DFT results

Task: estimate the LAK + Boltzmann transport result for hcp Ru(10-13) with a flat, clean surface (cut with its top layer 0.20 Å above the next, primitive surface cell) (remark: the same calculation in r2SCAN missed its lab check).
Answer: diffuse scattering fraction 1 - p (0 for specular scattering) 0.608, (ρ_film − ρ0)·t/2 for a thick film with two identical surfaces, averaged over current directions 5.82 μΩ cm nm, thickness-normalized surface resistivity contribution, Δρ·t per surface, thick film, [1-210] current direction 3.17 μΩ cm nm, thickness-normalized surface resistivity contribution, Δρ·t per surface, thick film, [30-3-2] current direction 8.47 μΩ cm nm, unrelaxed 1 − p, with p the Fuchs specularity parameter (0 for specular reflection) 0.637 and surface-scattering contribution to the resistivity–thickness product per surface, thick-film limit, for fully diffuse scattering (p = 0) 9.57 μΩ cm nm